MgNiSi3 in Cmmm by DFT-r2SCAN -> bulk resistivity times mean free path along the axis where the product is largest 63.7 ×10⁻¹⁶ Ω m²
Au3 Ba2 Ge1 Sn4 in P-4m2, no. 115 by DFT-r2SCAN -> bulk resistivity times mean free path along the axis where the product is largest 50.2 ×10⁻¹⁶ Ω m²
Ag9 Al1 Zn2 in P4/mmm, no. 123 by DFT-r2SCAN -> bulk resistivity times mean free path along the axis where the product is largest 10.8 ×10⁻¹⁶ Ω m²
Ba1 Bi2 Pd2 in P4/nmm, no. 129 by r²SCAN+rVV10 -> bulk resistivity times mean free path along the axis where the product is largest 71.4 ×10⁻¹⁶ Ω m²